DFT results

When Mg4Zn3O7 in R3m (-4.5% biaxial strain in the (11-20) plane) is calculated with rigid-ion Morse (force field), the strain energy is 46.57 meV per atom and the mean biaxial stress (tension positive) is -18.92 GPa. When TaPd5Zn4 in P4/mmm is calculated with DFT (PBEsol), the softest optical mode frequency at q = 0 (negative if unstable) is 50.71 cm⁻¹. When RhNiAgAl3 in Amm2 is calculated with SCAN (remark: doubtful: it includes the strain energy of another functional's geometry), the formation energy is -0.7 eV per atom. We ran M06-SX on C6H8N2O4 in P21/c and found that its calculated direct gap Eg,dir is 5.120 eV. We ran rVV10 on C2CuN2Se2 in C2/m and found that its formation energy is 0.4 eV per atom. We ran DFT (r2SCAN) on MoFe4Au in F-43m (under biaxial strain of +2% in the (001) plane) (remark: doubtful) and found that its average DOS within approximately ±0.2 eV of the Fermi level is 0.744 states/eV per atom, its electron spin polarization in an energy window around EF is -27.67 %, its largest on-site spin moment is 2.606 Bohr magnetons, its strain energy is 7.478 meV per atom and its mean biaxial stress (tension positive) is 4.618 GPa. When CaPt2GaPb in P4/nmm is calculated with MACE-MPA-0 (machine-learned potential), the volume is 22 Å³ per atom. When A15 V3Ge in Pm-3n (+2.25% shear strain between [001] and [110]) is calculated with hybrid DFT (HSE06), the calculated energy band gap is 0.0 eV. When unstrained V3Ge (A15, Pm-3n) is measured, the band gap is 0 eV (a metal, no gap). We ran DFT (r2SCAN) on In3ScO6 in R-3 and found that its lattice constant a is 9.125 Å, its c-axis lattice parameter is 10.75 Å, its calculated density is 6.237 g/cc, its mean nearest-neighbor separation is 2.112 Å, its d_min(In–first shell) is 2.126 Å and its d_max from In to its first coordination shell is 2.273 Å. When Ti3VFe4 in P4/mmm is calculated with DFT (PBEsol), the average DOS within approximately ±0.2 eV of the Fermi level is 0.839 states/eV per atom. We ran SevenNet-0 (machine-learned potential) on Zn3InGaSe6 in R3 and found that its Voigt–Reuss–Hill shear modulus is 17.11 GPa, its Young's modulus (Voigt–Reuss–Hill average) is 44.13 GPa, its elastic modulus C11 is 58.17 GPa, its elastic modulus C12 is 26.43 GPa, its elastic modulus C13 is 19.20 GPa and its elastic modulus C33 is 68.97 GPa. We ran WC on MoMnFeGa in F-43m and found that its average DOS within approximately ±0.2 eV of the Fermi level is 0.316 states/eV per atom and its average vF is 2.627 10⁵ m/s. When Ca3PbSe4 in I4/mmm is calculated with TM (remark: doubtful: it includes the strain energy of another functional's geometry), the ΔE relative to the P4/mmm configuration is -0.546 meV per atom. We ran CHGNet 0.3.0 (machine-learned potential) on HfZrTi2Cu4Si8 in I4mm and found that its volume is 15 Å³ per atom. We ran HSE03+SOC on SrAuAs in P-6m2 (under biaxial strain of +2.4% in the (0001) plane) and found that its average DOS within approximately ±0.2 eV of the Fermi level is 0.113 states/eV per atom, its strain energy is 15.64 meV per atom and its mean biaxial stress (tension positive) is 4.072 GPa. We ran DFT (PBEsol) on FePt4Zn in P4/mmm (-1.5% biaxial strain in the (001) plane) and found that its lattice constant a is 2.704 Å, its c-axis lattice parameter is 11.46 Å, its calculated density is 17.88 g/cc, its mean nearest-neighbor separation is 2.640 Å, its d_min(Zn–first shell) is 2.658 Å and its d_max from Zn to its first coordination shell is 2.704 Å.